First-principles data

WRu [Pm-3m], on the lattice of TiRu
functional: HSE06 hybrid DFT
remark: doubtful
maximum site-projected spin moment: 0.839 μB